Computed values

1. Zr2Mo2C3 in C2/m, dilute Mg solute: DFT (r2SCAN) dissolution energy of magnesium 1.11 eV, dissolution energy of magnesium at saturation 1.11 eV, ΔV per Mg atom -0.9 Å^3